According to rev-vdW-DF2, S substituting for As (site 1 of 3) in Nb6As5P (space group C2) (1 in 15) (remark: doubtful: it includes the strain energy of another functional's geometry) has a substitution energy of -1.03 eV. At the RPBE level, a neutral N vacancy defect (v_N) (site 2 of 2) in Ti4CN3 (space group #164) (32-atom simulation cell) shows a DOS within ~0.4 eV of E_F of 0.312 states/eV per atom. According to DFT-PBE, the (110) surface of NbCoPb (space group F-43m) (10.6 Å film) has an ionization potential of 4.23 eV. At the PBE+D3(BJ) level, a free-standing 2D crystal of LuNbS6 (space group #6) (1-layer slab) shows an E_vac − E_F of 5.85 eV.